Simulation summary

DFT-r2SCAN gives ordered Hg0.5Zn0.5As2 in Pc, No. 7 (gap: own, wavelength: 1064, thickness: 500) a theoretical height of the onset of absorption above the band gap of 0.09 eV, a theoretical Kane energy of the transition across the least direct gap of 2.08 eV, a refractive index at 1064 nm of 3.67 and a birefringence at 1064 nm of 0.095.
r2SCAN+U gives MnFe2TiO6 in R3, No. 146 a theoretical height of the onset of absorption above the band gap of 0.05 eV, a birefringence at 589 nm of 0.079 and a refractive index at 589 nm of 2.36.
an independent-particle absorption spectrum (r2SCAN, shifted to HSE06's gap) gives Dy6ZnTiO12 in Cm, No. 8 (gap: HSE06, wavelength: 589, thickness: 500) (remark: 4f levels left out) a theoretical height of the onset of absorption above the band gap of 0.18 eV, a refractive index at 589 nm of 1.98 and a birefringence at 589 nm of 0.035.
r2SCAN+U gives ordered SrLaTa0.5Nb0.5VO6 in Pc, No. 7 (gap: own, wavelength: 589, thickness: 30) a theoretical height of the onset of absorption above the band gap of 0.26 eV, a theoretical Kane energy of the transition across the least direct gap of 0.00 eV, a refractive index at 589 nm of 2.10 and a birefringence at 589 nm of 0.323.